{"compound": "zinc-blende AlP", "space_group": "F-43m", "system": "interstitial H, charge +1", "method": "DFT-PBEsol", "remark": "rough, as an atom is too loosely held to be harmonic; rough, as it relaxed to another structure than r2SCAN's; that move may be an artifact of one k-point", "minimum principal value of the onsite force-constant tensor Φ_ii of the hydrogen atom [eV/Å²]": 0.4, "on-site IFC of H (intermediate axis) [eV/Å²]": 1.1, "largest eigenvalue of the on-site force-constant matrix of H [eV/Å²]": 17.7}
{"compound": "HCN on the (111) surface of rhodium", "method": "r2SCAN+rVV10//rev-vdW-DF2", "remark": "the same calculation in rev-vdW-DF2 missed its lab check; the slab's lower magnetic state isn't used", "chemisorption or physisorption energy (negative if bound) [eV]": -1.79, "formation energy relative to CH4(g), NH3(g) and H2(g) [eV]": 1.79}
{"compound": "gaseous NHCl⁻", "system": "singlet, anion of: chlorohydridonitrogen", "method": "ωB97X-D3(BJ)", "Hirshfeld charge on N [e]": -0.63, "Hirshfeld charge on H [e]": 0.00, "Hirshfeld charge on Cl [e]": -0.37}
{"compound": "dissociative attachment process e + NH2OH → H + H2NO⁻ in the gas phase", "system": "parent molecule: hydroxylamine", "method": "ωB97M-V//ωB97X-D3(BJ)", "remark": "not checked against measurements", "0 K thermochemical threshold energy [eV]": 3.07}
{"compound": "w-Al0.667Y0.333N with a 180° domain wall on (21-30)", "system": "kinked IDB*, kink spacing 2½ cells, migrating by kink motion, single random configuration of 216 sites", "method": "LDA on r2SCAN+rVV10 geometries", "remark": "not checked against measurements", "σ_DW [mJ/m²]": 211}
{"compound": "amorphous In-Zn oxide (In:Zn = 1:1)", "system": "O atom (bonded to 2 In and 1 Zn; to 1 In and 2 Zn without the defect; 2.36 Å from the defect) at interstitial H (charge -1; as H on metal; nearest metals Zn at 1.6 Å, In at 2.1 Å, In at 2.3 Å, Zn at 2.6 Å and Zn at 3.1 Å)", "method": "LAK on r2SCAN geometries", "remark": "such values missed their lab check; a learned potential made the glass; usually not the lowest form at this charge; includes a lasting rearrangement of the glass", "nuclear quadrupole coupling constant C_Q of ¹⁷O [MHz]": 3.52}
{"compound": "a free-standing (-101) film of 7 cation layers cut from monoclinic (P21/c) HfO2", "system": "bare", "method": "r2SCAN+rVV10", "remark": "the same calculation in HSE06 missed its lab check; the k-mesh can miss a band edge", "ionisation potential from the bulk valence band maximum averaged over the two faces [eV]": 7.06}
{"compound": "neutral N atom interacting with a neutral Cd atom in vacuum", "system": "lowest electronic state located, positive if the negative end points away from Cd", "method": "scalar-relativistic r2SCAN", "μ(R = 0.45 Å) [D]": -2.62, "μ(R = 0.5 Å) [D]": -2.05, "μ(R = 0.6 Å) [D]": -1.82, "μ(R = 0.7 Å) [D]": -1.91, "μ(R = 0.8 Å) [D]": -1.76, "μ(R = 0.9 Å) [D]": -1.33}
{"compound": "Lu3BC3", "space_group": "Cmcm", "system": "r2SCAN structure, axes a < b < c", "method": "PBEsol + Boltzmann transport with a constant mean free path", "remark": "the same calculation in r2SCAN missed its lab check", "weak-field ordinary Hall coefficient at 295 K with the magnetic field along the a axis [×10⁻¹⁰ m³/C]": -13.9, "ordinary R_H at 295 K (H ∥ b, low-field limit, negative if electron-like) [×10⁻¹⁰ m³/C]": -12.2, "ordinary weak-field Hall coefficient at 295 K with the field along the c axis (negative for electron-like carriers) [×10⁻¹⁰ m³/C]": 18.5, "orientation-averaged normal Hall coefficient at 295 K (low field, negative for n-type conduction) [×10⁻¹⁰ m³/C]": -2.54}
{"compound": "gallium zinc oxide (amorphous, 2 Ga per 1 Zn)", "system": "Zn atom (neighbours O at 1.91, 1.94, 1.97 and 2.02 Å; nearest metal Ga at 2.97 Å; 4.32 Å from the defect) at an O vacancy (charge +1; the missing O was bonded to 2 Ga and 1 Zn; nearest metals Ga at 1.8 Å, Zn at 2.4 Å, Ga at 3.0 Å, Ga at 3.1 Å and Ga at 3.2 Å)", "method": "HSE06 on r2SCAN geometries", "remark": "a learned potential made the glass; this form is never the stable one in HSE06", "s-like net spin within the atom's PAW radius [electrons]": 0.002, "on-site p spin magnetisation within the PAW radius [electrons]": 0.002, "d component of the site-projected spin magnetisation (PAW sphere) [electrons]": 0.001}
{"compound": "tetragonal (P42/nmc) Hf0.5Zr0.5O2 with Ga on 6.25% of the cation sites and compensating vacancies on 1.56% of the O sites", "system": "clamped to the polar phase's (111) plane at -3% biaxial strain, in its own lowest orientation, one quasi-random Hf15Zr15Ga2O63 cell", "method": "HSE06 on r2SCAN+rVV10 geometries", "remark": "not checked against measurements; the tetragonal cell is distorted, and is tetragonal only on average", "theoretical electronic band gap (counting any defect levels) [eV]": 5.67}
{"compound": "HfZrO4", "space_group": "Pc", "system": "C at the O position, polar orthorhombic phase, Hf and Zr in alternate (001) planes, charge -1, spin 1/2, on the O site with 2 Hf and 2 Zr at a mean 2.19 Å, about C1 symmetry, nucleus: Zr with 6 O at 2.04 to 2.32 Å and 1 C at 2.19 Å, 2.19 Å from the atom with the most spin", "method": "DD-PBE0 on HSE06 geometries", "remark": "this charge is never the stable one", "e²qQ/h (⁹¹Zr) [MHz]": -19.8, "spin density integrated over the atom's Voronoi cell [electrons]": 0.070}
{"compound": "gas-phase reaction Ti(NMe2)(OMe)3 → Ti(OMe)3 + NMe2", "method": "a collision-limit estimate on PBE0-D3(BJ)", "remark": "not checked against measurements", "upper limit of log10 k∞ (k∞ in s⁻¹) at 200 °C": -9.7, "upper limit of log10 k∞ (k∞ in s⁻¹) at 300 °C": -4.3, "upper limit of log10 k∞ (k∞ in s⁻¹) at 400 °C": -0.5}
{"compound": "gallium-doped tetragonal ZrO2 (space group P42/nmc) with Ga on 6.25% of its cation sites and compensating vacancies on 1.56% of its O sites", "system": "epitaxially strained to the (001) plane of the polar phase at -3% biaxial strain, in its own lowest-energy orientation, single Zr30Ga2O63 SQS", "method": "r2SCAN+rVV10", "average Bader charge per Ga atom [e]": 2.00, "average Bader charge per Zr atom [e]": 2.69, "average Bader charge per O atom [e]": -1.34}
{"compound": "N_O point defect in suspended monolayer BiOCl", "method": "dielectric-dependent range-separated hybrid r2SCAN", "remark": "a further charge may be stable", "preferred charge state when the Fermi level lies at the middle of the band gap [e]": -1, "q_max (stable charge states) [e]": 2, "most negative stable charge state [e]": -1}
{"compound": "elementary step CH2C(C)CH* + * → CHC(C)CH* + H* on Mo(111)", "method": "optB88-vdW//rev-vdW-DF2", "remark": "not checked against measurements", "reaction energy for separately adsorbed reactants and products [eV]": -0.12}